First-principles data

Task: estimate the r2SCAN+rVV10 result for V3B2 (100) [P4/mbm] on top of GeO2 (100) [P42/mnm], fit 2.
Answer: shortest interfacial contact distance 1.40 Å and interface dipole barrier -2.06 eV

Task: estimate the r2SCAN+rVV10 result for Pm-3n Nb3Pt(100) on Pmc21 AlGaN2(010) [wurtzite (10-10)].
Answer: shortest interfacial contact distance 2.03 Å and interface dipole barrier 0.197 eV

Task: estimate the r2SCAN+rVV10 result for Ti5Se4 (100) [I4/m] on top of MgSb2O6 (101) [P42/mnm].
Answer: shortest interfacial contact distance 1.69 Å and interface dipole barrier -2.62 eV

Q: What does r2SCAN+rVV10 give for Pt (111) [Fm-3m] on top of CaWO4 (101) [I41/a]?
A: The shortest interfacial contact distance is 2.15 Å and the interface dipole barrier is 1.72 eV.

Task: estimate the r2SCAN+rVV10 result for Pnma Cr3C2(100) on Fd-3m C(100), fit 3.
Answer: shortest interfacial contact distance 1.45 Å

Task: estimate the r2SCAN+rVV10 result for Fm-3m Ag(100) on Fm-3m LiF(100).
Answer: shortest interfacial contact distance 2.73 Å and interface dipole barrier 1.15 eV

Task: estimate the r2SCAN+rVV10 result for Al (110) [Fm-3m] on top of BaTi2O5 (10-1) [C2].
Answer: shortest interfacial contact distance 1.80 Å and interface dipole barrier 0.157 eV

Task: estimate the r2SCAN+rVV10 result for Pt (100) [Fm-3m] on top of Ba2ZnO3 (001) [C2/c].
Answer: shortest interfacial contact distance 2.02 Å and interface dipole barrier 2.54 eV

Q: What does r2SCAN+rVV10 give for I4/mmm MoSi2(001) on Fm-3m CdF2(111)?
A: The shortest interfacial contact distance is 1.70 Å and the interface dipole barrier is 0.0883 eV.

Q: What does r2SCAN+rVV10 give for Fe (110) [Im-3m] on top of CaCO3 (10-11) [R-3c]?
A: The shortest interfacial contact distance is 2.08 Å and the interface dipole barrier is 1.88 eV.

Q: What does r2SCAN+rVV10 give for Pm-3m ScRh3(100) on Fm-3m CaS(100)?
A: The shortest interfacial contact distance is 2.59 Å and the interface dipole barrier is 2.69 eV.

Task: estimate the r2SCAN+rVV10 result for P-31m Ta2N(10-10) on Ia-3 In2O3(100).
Answer: shortest interfacial contact distance 1.96 Å

Task: estimate the r2SCAN+rVV10 result for Fm-3m Pt(110) on P-4m2 Ga2AsP(100) [zincblende (110)].
Answer: shortest interfacial contact distance 2.20 Å and interface dipole barrier 0.879 eV

Task: estimate the r2SCAN+rVV10 result for RuO2 (100) [P42/mnm] on top of Na2Te (111) [Fm-3m], fit 2.
Answer: shortest interfacial contact distance 2.11 Å and interface dipole barrier 2.12 eV

Q: What does r2SCAN+rVV10 give for I4/mmm La2BiO2(103) on F-43m GaAs(110)?
A: The shortest interfacial contact distance is 1.95 Å and the interface dipole barrier is -1.22 eV.

Task: estimate the r2SCAN+rVV10 result for Pm-3m CoGa(110) on Fm-3m CaO(100).
Answer: shortest interfacial contact distance 1.97 Å and interface dipole barrier 1.88 eV